DFT results

C₂₀H₁₂F₄N₂ (space group P2₁/c) was studied in HSE, where its theoretical E_g^dir equals 3.12 eV and its theoretical E_g (with SOC) equals 2.77 eV.
K3GdV2O8 (space group P21/m) was studied in HSE, where its theoretical E_g^dir equals 5.29 eV.
Within HSE, zinc chloride (space group P2₁/c) is found to have a theoretical E_g^dir of 5.58 eV and a theoretical E_g (with SOC) of 5.56 eV.
V2O3F3 (space group P1) was studied in HSE, where its theoretical E_g^dir equals 2.86 eV.
NaCeCuCl₆ (space group C2/c) was studied in HSE, where its theoretical E_g^dir equals 1.27 eV.
Y₅O₄F₇ (space group C2) was studied in r²SCAN, where its theoretical E_g^dir equals 6.03 eV.
Zn₃Mn₃O₈ (space group C2/m) was studied in r²SCAN+U, where its theoretical E_g^dir equals 0.77 eV.
Fe3B7O13I (space group R3c) was studied in HSE, where its theoretical E_g^dir equals 4.08 eV and its theoretical E_g (with SOC) equals 4.04 eV.
layered perovskite K₂MgF₄ was studied in HSE, where its theoretical E_g^dir equals 8.99 eV and its theoretical E_g (with SOC) equals 8.83 eV.
CsMgCrCl₆ (space group P312) was studied in r²SCAN+U+rVV10, where its theoretical E_g^dir equals 2.95 eV.
K₂AgTaS₄ (space group Fddd) was studied in HSE, where its theoretical E_g^dir equals 3.41 eV, its theoretical E_g (with SOC) equals 3.40 eV and its theoretical minimum vertical band gap in the presence of SOC equals 3.40 eV.
Within HSE, KCuMnCl6 (space group C2) is found to have a theoretical E_g^dir of 2.18 eV.
Within HSE, CaGa₄O₇ (space group Pmn2₁) is found to have a theoretical E_g^dir of 4.49 eV and a theoretical E_g (with SOC) of 4.47 eV.
Within HSE, Ba₃Pb₂Cl₁₀ (space group R-3m) is found to have a theoretical E_g^dir of 5.07 eV, a theoretical E_g (with SOC) of 3.99 eV and a theoretical minimum vertical band gap in the presence of SOC of 4.15 eV.
BaMg2CrH8 (space group P-3m1) was studied in HSE, where its theoretical E_g^dir equals 1.48 eV.
Within HSE, Fe₅W(PO₄)₆ (space group P1) is found to have a theoretical E_g^dir of 1.95 eV.
C₁₀H₁₂MnO₄P (space group P-1) was studied in HSE, where its theoretical E_g^dir equals 4.43 eV and its theoretical E_g (with SOC) equals 4.41 eV.
C₁₄H₁₂F₂N₄O₄ (space group Cc) was studied in HSE, where its theoretical E_g^dir equals 4.47 eV and its theoretical E_g (with SOC) equals 4.47 eV.
C₂₆H₃₄Ag₂N₁₀O₆ (space group P-1) was studied in HSE, where its theoretical E_g^dir equals 4.03 eV and its theoretical E_g (with SOC) equals 3.98 eV.
Within HSE, C₁₀H₈Br₂Fe (space group P2₁) is found to have a theoretical E_g^dir of 4.88 eV and a theoretical E_g (with SOC) of 4.77 eV.
Within GW (G₀W₀@r²SCAN), barium hexafluorogermanate (space group R-3m) is found to have a theoretical E_g^dir of 11.07 eV, a QP weight at the VBM of 0.81, a quasiparticle weight at the conduction band minimum of 0.88, a theoretical E_g (with SOC) of 11.07 eV and a theoretical minimum vertical band gap in the presence of SOC of 11.07 eV.
Mg₂HgS₃ (space group Fdd2) was studied in HSE, where its theoretical E_g^dir equals 2.75 eV, its theoretical E_g (with SOC) equals 2.74 eV and its theoretical minimum vertical band gap in the presence of SOC equals 2.74 eV.
Y2Ti3O9 (space group Pnma) was studied in HSE, where its theoretical E_g^dir equals 3.91 eV and its theoretical E_g (with SOC) equals 3.88 eV.
Rb₃Pm₂TmSe₆ (space group C2/m) was studied in HSE (remark: 4f levels left out), where its theoretical E_g^dir equals 3.14 eV.